Simulation summary

- monoclinic LiN3 (lithium azide) in C2/m, #12: r2SCAN meta-GGA orientationally averaged electronic relative permittivity εr,∞ 2.764, polarization-averaged long-wavelength refractive index 1.662